Simulation summary

CoAg2CuSn2 (space group Immm) | DFT-PBEsol (remark: not the ground state) | magnetic moment: 0.13 μ_B/atom
bromoform (CHBr3) (space group P6_3, No. 173) | r2SCAN+D3(BJ) | effective mass of electrons: 1.42 m_0
tetragonal SrZn3Ga (space group I4mm, No. 107), +1.5% (110) biaxial strain | WC | volume: 19.2 Å³ per atom
TlCuO2 (space group P63/mmc), +3% biaxial strain in the (0001) plane, other dimensions held | SevenNet-l3i5 (machine-learned potential) | strain-induced change in total energy: 14.21 meV atom⁻¹ | average in-plane stress (σxx + σyy)/2 (tensile > 0): 4.464 GPa
hexagonal MnTiZr6 (space group P-6m2, No. 187) | DFT-PBEsol | formation enthalpy: 0.10 eV/atom
SiBi4Se7 (space group P-3m1), -4.5% biaxial strain in the (0001) plane | DFT-HSE06 | calculated direct gap Eg,dir: 0.896 eV
cubic BaPO3 (space group Fm-3m, No. 225) | DFT-HSE06 | volume: 11.7 Å³ per atom
monoclinic KPN5O2 (space group P2_1/c, No. 14) | DFT-PBEsol | formation enthalpy: -0.11 eV/atom
triclinic C9H5N (space group P-1, No. 2), under 1 GPa | HSE06+D3(BJ) | calculated VBM–CBM gap: 3.85 eV
orthorhombic USSe (space group Pnma, No. 62) | MVS (remark: doubtful: the run may have ended in a false, metastable or unconverged electronic or spin state) | DOS within ~0.4 eV of EF: 0.278 states/eV per atom | spin polarisation in the vicinity of the Fermi level: 81.52 % | maximum atom-resolved spin moment: 2.105 Bohr magnetons
tetragonal Rb2GeBr2I2 (space group I4/mmm, No. 139) | WC | volume: 37.6 Å³ per atom
tetragonal Mn5Fe2Co3 (space group P4/mmm, No. 123) | MEAM (force field) | B0: 168 GPa